Simulation summary

[r2SCAN+rVV10] CoCp2 adsorbed on bare NiSi(010), in the setting Pnma, whose b is the shortest axis, coverage 0.89 per nm², intact (remark: partly dissociated, with a bond stretched by over 18%; the thin slab distorts; the surface is metastable, as it has a lower form; a bond of the surface opens): Bader charge on the adsorbate (net, positive for electron loss) = -0.62 e, ΔWF on adsorption = -0.98 eV, adsorbate magnetic moment, Hirshfeld spin analysis, magnitude = 0.00 μB